Computed values

Calculations on Zr₃Si₃N₈ (#146) (keeping the Ge₃Si₃N₈ lattice) with DFT (PBEsol) yield a calculated bandgap energy of 1.7 eV. With HSE06@PBE, we obtain for cadmium metastannate (#155) (+3% biaxial strain parallel to (112̄0)) a calculated bandgap energy of 1.6 eV. In experiments on unstrained CdSnO3 (perovskite), the band gap is 3.0 eV.